Calculated properties

W(CO)<sub>6</sub> over Mo(110) half covered by a (2×1) O adlayer in threefold hollows, non-dissociative adsorption, θ = 0.89 nm⁻² | vdW-DF2 (remark: at best metastable, as a reacted form is lower in r2SCAN+rVV10) | min. d(C–Mo), adsorbate C to surface Mo 2.17 Å
1,3-dimethylimidazol-2-ylidene adsorbed on bare β-Mo2N(001), coverage 0.69 per nm², intact | rev-vdW-DF2 (remark: the surface is metastable, as it has a lower form) | min. d(C–Mo), adsorbate C to surface Mo 2.04 Å